RPBE predicts that the (100) facet of ZrCuSiAs (#129) (9.1 Å thick film) has a near-Fermi-level density of states (DOS, window half-width ≈ 0.2 eV) of 0.404 states/eV per atom.